DFT results

r2SCAN with spin–orbit coupling run on molybdenum cobalt boride MoCo2B4 (No. 71) (remark: not checked against measurements) finished: combined area of the spin-up and spin-down Fermi surfaces = 20.8 Å⁻², Fermi velocity averaged over the Fermi surface = 4.63 ×10⁵ m/s, DOS at E_F = 0.254 states/(eV atom)